Calculated properties

When the band of the antisymmetric deformation of CH3 bonded to In (2 modes per cell) at the reacting site after the step InMe3 → InMe2* + Me* on pristine Mo(110) (supercell cross-section 1.1 nm²) is calculated with r²SCAN+rVV10 (remark: such values missed their lab check in r2SCAN+rVV10; the product may have lower forms), the harmonic band position averaged over modes with intensities as weights is 1438 cm-1 and the harmonic wavenumber with deuterium substituted for hydrogen is 1043 cm-1.
We ran HSE06 ΔSCF on r²SCAN+rVV10 geometries on a Cl atom (in CH3Cl2Si; bonded to Si; accepting an H bond from O) of reacted SiMeCl3 (split into CH3Cl2Si (on Hf and O) and Cl (on Hf)) on hydroxylated monoclinic HfO2(-111) surface (2.3 terminal OH/nm², 2.3 bridging OH/nm²) (coverage 0.76 × 10¹⁴ cm⁻²) (remark: not checked against measurements; other products may be lower) and found that its core-level Cl 2p3/2 binding-energy shift (relative to Cl bonded to Si in gaseous SiMeCl3) is -1.09 eV.
We ran HSE06 on Rh on Hf's site in HfZrO4 (Pc) (net spin 1 μB at charge -2 and 0 μB at charge -3, in a metastable form at charge -2) (remark: such values missed their lab check) and found that its emission bandwidth at 0 K for electron capture by a center of charge -2 is 0.52 eV.
When gaseous Mo(NH2)4 is calculated with ωB97M-V//ωB97X-D3(BJ), the singlet–triplet energy difference (triplet minus singlet) is 28.1 kJ/mol.
When gaseous WF4(NHMe2) (name: (dimethylamine)tetrafluorotungsten) is calculated with ωB97M-V//ωB97X-D3(BJ) (remark: not checked against measurements), the adiabatic electron affinity EA_ad (anion fragments into a weakly bound complex) is 1.24 eV.
When the Be_Ga–Ti_Ga pair in β-gallia (charge +1, spin 1/2, on the Ga site with 4 O at a mean 1.84 Å and the Ga site with 6 O at a mean 2.00 Å, about Cs symmetry, nucleus: Ga with 4 O at 1.83 to 1.88 Å, 3.35 Å from the atom with the most spin, mean of 2 alike) is calculated with PBEsol on HSE06 geometries (remark: the isotropic part lacks core polarization), the isotropic hyperfine parameter a(⁶⁹Ga) is -11.7 MHz and the anisotropic part (A∥ − a_iso)/2 of the ⁶⁹Ga hyperfine interaction is 0.28 MHz.
We ran HSE06 on r²SCAN geometries on an H atom (neighbours Ga at 1.64 Å (which has 3 O), Ga at 1.73 Å (3 O); nearest O at 2.31 and 2.55 Å) at an O vacancy holding one H (charge 0; as H on metal; the missing O was bonded to 2 Ga and 1 Zn; nearest metals Ga at 1.9 Å, Ga at 2.1 Å, Zn at 2.5 Å, Zn at 2.8 Å and Zn at 2.8 Å) in amorphous Ga-Zn-O with Ga:Zn = 1:5 (remark: not checked against measurements; a learned potential made the glass; it may ionize in a larger cell; this form is never the stable one in HSE06) and found that its isotropic hyperfine coupling a_iso(¹H) is 4.3 MHz, its weakest principal hyperfine coupling to the hydrogen-1 nucleus is 3.2 MHz, its ¹H hyperfine coupling tensor principal component (intermediate in magnitude) is 3.5 MHz and its ¹H hyperfine coupling tensor principal component (largest in magnitude) is 6.3 MHz.
When atomic I adsorbed on Ni/Si-terminated NiSi(111) precovered with 0.6 iPr-dad per nm² (1.54 nm² cell, iPr-dad: 1,4-diisopropyl-1,4-diazabutadiene) is calculated with rev-vdW-DF2 (remark: this method missed its lab check on clean surfaces; the clean surface's cell may differ in width), the ΔE_ads relative to the clean surface (positive = weaker adsorption) is -0.10 eV.
We ran CCSD(T)//ωB97X-D3(BJ) on gaseous CuCl (name: copper monochloride) and found that its adiabatic electron affinity E_ea is 1.33 eV.
We ran LDA on r²SCAN+rVV10 geometries on the 180° wall between polar domains on the (21-30) plane of wurtzite CuBr (kinked IDB*, kink spacing 2½ cells, migrating by kink motion) (remark: not checked against measurements; the cell's two walls may interact; the functionals may have ended in unlike forms of the wall) and found that its domain wall energy is 16.2 mJ/m².
When the aqueous conversion of [Hf(C7H4O3)(OH)2(H2O)3] (distorted capped trigonal prismatic, singlet, ligand bound by 1 carboxyl O and 1 phenolic O) to [Hf(C7H4O3)(OH)2(H2O)2] (octahedral, singlet, ligand bound by 1 carboxyl O and 1 phenolic O) (balanced by liquid water; ligand, in any protonation state: salicylate) is calculated with ωB97M-V/SMD//B3LYP-D4 with no outer waters (remark: not checked against measurements), the ΔG⦵ at 25 °C is -14.4 kJ/mol.
When the reaction Si-O + HBr → Si-Br + H-O of one molecule with one Si-O bond in amorphous SiO2 with one OH group to six Si (modelled as Si36O75H6) (at one 1.63 Å bond picked for a low transition state, with the attacked Si bonded to 4 O, and the leaving O to 2 Si at an angle of 136° to the bond) is calculated with rev-vdW-DF2 on r²SCAN+rVV10 geometries (remark: the same calculation in r2SCAN+rVV10 missed its lab check on reaction energies; the glass is a bond-switching model), the ΔE_rxn (vs. free molecule + empty glass, negative = favourable) is 0.21 eV.
When the reaction 1/3 AlH3(N(CH3)3)(g) + 1/3 [CuI]3(g) → Cu(s) + 1/3 AlI3(g) + 1/3 N(CH3)3(g) + 1/2 H2(g) is calculated with ωB97M-V with measured sublimation enthalpies (remark: this method missed its lab check), the 298 K reaction enthalpy is -0.58 eV.
We ran r²SCAN + T-matrix and Boltzmann transport on the Fe_i defect in rutile stannic oxide (P4_2/mnm, no. 136) (defects with charge +2 and 4 unpaired electrons, no phonon scattering by free carriers, mean over crystal directions) (remark: this method missed its lab check on dopants that give free carriers; the defect's scattering is probably a little low; leaves out scattering by the defect's spin or reorientation) and found that its critical defect concentration for a 10% drop in κ_L at 300 K is 1.6e+19 cm⁻³ and its critical defect concentration for a 50% drop in κ_L at 300 K is 2.4e+20 cm⁻³.
When a Ga atom (bonded to 4 O; 3.70 Å from the defect) at an O vacancy (charge 0; the missing O was bonded to 3 Ga; nearest metals Ga at 1.4 Å, Ga at 1.6 Å, Ga at 2.3 Å, In at 3.2 Å and In at 3.7 Å) in amorphous In-Ga oxide (In:Ga = 1:2) is calculated with HSE06 on r²SCAN geometries (remark: such values missed their lab check; a learned potential made the glass; includes a lasting rearrangement of the glass), the ⁷¹Ga C_Q is -16.8 MHz.
We ran harmonic transition-state theory on optB88-vdW//rev-vdW-DF2 on the reaction AlH3(N(CH3)3)* → AlH3* + N(CH3)3* on Al/Sc-terminated Al3Sc(111) precovered with 2.5 Me-amd per nm² (2.03 nm² cell, Me-amd: N,N'-dimethylacetamidinate) (remark: the same calculation in rev-vdW-DF2 missed its lab check on clean surfaces' barriers; the layer rearranges into a higher form than its reference, and a lower one may exist; only an estimate, as no saddle converged; may be too fast, as any rise to the separated fragments isn't counted) and found that its log10 of the unblocked reaction probability per gas-surface encounter at 300 °C (no blocking by the layer) is 0.0.
When the Cd_Al defect in Al8SbAs7 (F-43m, no. 216) (ordered alloy, 16e Wyckoff site, mixed As3Sb1 coordination shell, average bond length 2.49 Å) is calculated with DD-RSH-CAM (remark: this method missed its lab check on levels), the emission bandwidth at 300 K for electron capture by a center of charge 0 is 0.25 eV.
When the band of the Si-C stretch of CH3 bonded to Si (mixed with the wag of SiH2 bonded to C and Ge; one mode per cell) at the reacting site after the step SiH3CH3(g) → SiH2CH3* + H* (at the two atoms of one dimer (bare Ge and bare Ge)) on Si(001)-(2×1):H surface (termination intact outside the sites involved) (supercell cross-section 2.4 nm²) is calculated with r²SCAN+rVV10 (remark: the product may have lower forms), the proportion of the band due to the named motion is 73 %.
When the Al_Si–Mg_Si pair in beta-silicon nitride (charge 0, spin 1/2, about C1 symmetry, nucleus: Al with 4 N at 1.79 to 1.96 Å, part of the defect, 4.65 Å from the atom with the most spin) is calculated with HSE06 (remark: the isotropic part lacks core polarization), the smallest-magnitude principal component of A(²⁷Al) is -0.14 MHz, the aluminum-27 A-tensor principal value ranked second by magnitude is -0.77 MHz and the principal ²⁷Al hyperfine coupling of largest magnitude is -0.81 MHz.
We ran ωB97M-V//ωB97X-D3(BJ) on the product complex of the gas-phase protolysis Ni(CH2CHCH2)Cp + PH3 → Ni(PH2)Cp + CH3CHCH2 (multiplicity = 1) (remark: not checked against measurements) and found that its enthalpy minus the summed enthalpies of the isolated reactants, all at 298 K is -46.7 kJ/mol.
We ran r²SCAN on HSE06 geometries on the Be_Si defect in 4H-silicon carbide (P6_3mc, no. 186) (4H polytype, charge -1, spin 1/2, on the hexagonal site of Si, about Cs symmetry, nucleus: Be with 3 C at 1.82 to 1.83 Å, part of the defect, 2.29 Å from the atom with the most spin) and found that its isotropic hyperfine coupling constant for ⁹Be is 3.35 MHz, its ⁹Be anisotropic hyperfine parameter b (A∥ = a + 2b) is -1.30 MHz, its beryllium-9 nuclear quadrupole coupling constant (NQCC) is 1.63 MHz and its site spin magnetisation (Voronoi-cell integration) is 0.047 electrons.
When the step edge parallel to [1-10] between (110) terraces of metallic rhodium (Fm-3m, no. 225) (9-fold coordinated Rh atom (neighbors within 3.20 Å) on the stepped (5 5 -1) surface with 9.4 Å wide terraces and unreconstructed single-layer steps) is calculated with PBEsol, the outward displacement from the bulk position normal to the vicinal surface is -0.05 Å, the average relative bond-length change Δd/d_bulk is -1.3 % and the centre of gravity of the occupied d states referenced to the Fermi energy is -2.68 eV.
When Pca2₁ HfO2 with 3.12% Y on cation sites and 1.56% H on anion sites (fully relaxed, one Hf31YO63H special quasirandom structure (SQS), single-domain, x_1 along the long axis and x_3 along P, with P referenced to fluorite) is calculated with LDA (remark: not checked against measurements), the piezoelectric tensor component d33 is -2.5 pm/V, the piezoelectric tensor component d31 is -1.3 pm/V, the piezoelectric tensor component d32 is -1.9 pm/V, the piezoelectric tensor component d15 is -1.4 pm/V, the piezoelectric tensor component d24 is 7.3 pm/V and the effective d33,f of a film clamped by its substrate, along c is -3.63 pm/V.
When an extra Ni atom in OSG (SiCOH) in which one quarter of the bridges are CH2 (E_F at midgap) is calculated with PBEsol on r²SCAN geometries (remark: not checked against measurements; the glass is a bond-switching model), the stable charge state q is 0.00 e.
When Cu-alloyed Al(111), with a top-layer Cu fraction of 0.25 is calculated with r²SCAN+rVV10 (remark: the added element's arrangement is assumed), the mean d-band energy of surface-layer Cu relative to the Fermi energy is -3.31 eV.
We ran HSE06 on the S_N–Si_Al pair in 2H-aluminum nitride (ground-state structure at each charge state q) (remark: the pair may not be bound; not checked against measurements) and found that its (+2/+1) thermodynamic transition level above the valence band edge is 4.17 eV, its pressure coefficient of the energy separation from the VBM up to the (+2/+1) level is 8 meV/GPa and its d[E_C − ε(+2/+1)]/dP is 36 meV/GPa.
We ran r²SCAN on r²SCAN+rVV10 geometries on the reaction W-O + HCl → W-Cl + H-O of one molecule with one W-O bond in amorphous WO3 (at one 1.7 Å bond picked for a low transition state, with the attacked W bonded to 5 O, and the leaving O to 1 W) (remark: barely checked against measurements; a learned potential made the glass; other bonds change too; its cells are open ones, with large voids; probably about 0.2 eV too low, to judge by coupled cluster on molecules; the search is unsure in glasses with a metal; the attacked bond doesn't fully break) and found that its reaction barrier measured from the free molecule and the empty glass is 0.02 eV and its E_TS − E(lowest state of the molecule beside the bond) is 0.24 eV.
We ran r²SCAN+rVV10 on Pca2₁ HfO2 with 6.25% Nd on cation sites, compensated by vacancies on 1.56% of O sites ((111) layer biaxially strained by -2%, one Hf30Nd2O63 quasirandom cell, no configurational averaging) and found that its average anion off-centring along the polar direction, relative to the fluorite sites is 0.276 Å.
We ran PBEsol on Mo self-diffusion along the coincidence interface of Mo(110) with N-terminated TiN(111) (periodic interface cell with 14:13 surface cells, 0.8° between the lattices, TiN strain 0.2% × -2.7%) (remark: the same calculation in r2SCAN missed its lab check; an idealized interface; may depend on the cell's width) and found that its VFE of Mo is 1.69 eV and its Mo self-interstitial formation energy is 3.93 eV.
When the reaction AlH3(N(CH3)3)* → AlH3* + N(CH3)3* on Al/Ni-terminated NiAl(110) precovered with 3.0 Me-amd per nm² (1.64 nm² cell, Me-amd: N,N'-dimethylacetamidinate) is calculated with harmonic transition-state theory on optB88-vdW//rev-vdW-DF2 (remark: the same calculation in rev-vdW-DF2 missed its lab check on clean surfaces' barriers; getting through the layer probably has a higher barrier; may be too fast, as any rise to the separated fragments isn't counted), the log10(k_1/s⁻¹), forward step, T = 200 °C is 0.6, the log10(k_1/s⁻¹), forward step, T = 300 °C is 2.3, the log10(k_1/s⁻¹), forward step, T = 400 °C is 3.5 and the log10 of the unblocked reaction probability per gas-surface encounter at 300 °C (no blocking by the layer) is -8.9.
When the H interstitial near the amorphous Al2O3/bixbyite In2O3(001) interface (0.9 Å into the bixbyite In2O3 from interface 1, bonded to 1 O at charge +1, bonded to 1 Al + 1 In at charge -1) is calculated with TASK (remark: one site in one model; includes a wider rearrangement of the stack; its depth differs with its charge; the same calculation in HSE06 missed its lab check), the effective electron correlation energy, U_eff, of the defect in charge state 0 is -3.76 eV.
When the N_i defect in zincite (zinc(II) oxide) (charge 0, spin 1/2, about Cs symmetry, nucleus: O with 1 N at 1.36 Å and 2 Zn at 1.97 Å, 1.36 Å from the atom with the most spin) is calculated with r²SCAN on HSE06 geometries, the ¹⁷O quadrupole coupling constant is 11.7 MHz and the site spin magnetisation (Voronoi-cell integration) is 0.174 electrons.